YB6 (space group #221) by r2SCAN -> reflectivity R(λ = 555 nm) 15 %, daylight transmittance at a film thickness of 10 nm 79 %, difference in %R between polarizations (λ = 555 nm) 0 points, intermediate principal plasma energy normalized to the largest 1